Calculated properties

NiSiGe (P4/nmm), 1/1 superlattice by PBEsol+DMFT → maximum PM-phase persistent d-shell moment 0.025 μB, largest instantaneous d-shell magnetic moment 0.979 μB, ratio of the quasiparticle effective mass to the band mass 1.078
Ba3STe2 (P-3m1) by PET-OMAD-S (machine-learned potential) → volume per atom 38.2 Å^3/atom
LiYbAg₂SbP (P3m1), 1/1 superlattice by DFT-PBEsol (remark: doubtful: the average over energy may be far from the value at the Fermi level itself, and can even change the other way) → density of electronic states g(E) within roughly 0.4 eV on either side of the Fermi level 1.985 states/eV per atom
BiNbO₄ (P2/c) by DFT-PBEsol → me* 1.05 m_e
HfZrInN (P2/m), 1/1 superlattice by DFT-PBEsol → formation energy -1.18 eV/atom
Ta₆AgAu (P4/mmm), 1/1 superlattice by hybrid DFT (HSE06) (remark: doubtful: it includes the strain energy of another functional's geometry) → formation energy 0.10 eV/atom
Sc₂Ti₂GaGe (P4/nmm), 2/2 superlattice by WC → density of electronic states g(E) within roughly 0.4 eV on either side of the Fermi level 1.019 states/eV per atom
CsRbKCu₃AsP (R3m), 1/1 superlattice by MACE-MPA-0 (machine-learned potential) → formation energy -0.25 eV/atom